BaCo<sub>2</sub>P<sub>2</sub> (space group P3<sub>2</sub>21) by r²SCAN + spin-orbit coupling → r2SCAN E<sub>g</sub> w/ SOC 0.18 eV
C<sub>12</sub>H<sub>17</sub>ClN<sub>2</sub>OS (space group P-1) by r²SCAN + spin-orbit coupling → r2SCAN E<sub>g</sub> w/ SOC 3.67 eV
BaCa(CO<sub>3</sub>)<sub>2</sub> (space group C2/c) by r²SCAN + spin-orbit coupling → r2SCAN E<sub>g</sub> w/ SOC 5.42 eV
Fr<sub>2</sub>Mg<sub>2</sub>S<sub>3</sub> (space group C2/m) by r²SCAN + spin-orbit coupling → r2SCAN E<sub>g</sub> w/ SOC 2.72 eV